Simulation summary

the reaction Ru(CH2CHCH2)2* + H* → Ru(CH2CHCH2)* + CH3CHCH2* on Ru(0001) | rev-vdW-DF2 (remark: this method puts whole depositions too far uphill) | ΔE$_r$ (each adsorbed species calculated separately): 0.26 eV